DFT results

1. Bi2O3 (P-3m1): PBEsol calculated smallest direct gap 1.524 eV; vs observed: Bi2O3 (β, tetragonal, P-421c): band gap = 2.58 eV